Simulation summary

r2SCAN run on SnSi6C4Ge3 (Cm), neutral C vacancy (site 2 of 4), 42-atom cell finished: average nearest-neighbor outward relaxation at the defect site = -0.164 Å, maximum change in position of a host atom = 0.944 Å
r2SCAN run on MgLaAu4Zn2 (R-3m), neutral La vacancy, 32-atom cell finished: average nearest-neighbor outward relaxation at the defect site = -0.027 Å, maximum change in position of a host atom = 0.173 Å
r²SCAN+D3(BJ) run on ZrSnS3Se (Cm), neutral Se on the S site (site 1 of 3), 36-atom cell finished: average nearest-neighbor outward relaxation at the defect site = 0.038 Å, maximum change in position of a host atom = 0.139 Å
r2SCAN run on In5N2PAs2 (Imm2), neutral In vacancy (next to 3 N), 30-atom cell (remark: doubtful: the result may have an error that comes from the set-up or the analysis) finished: average nearest-neighbor outward relaxation at the defect site = 0.436 Å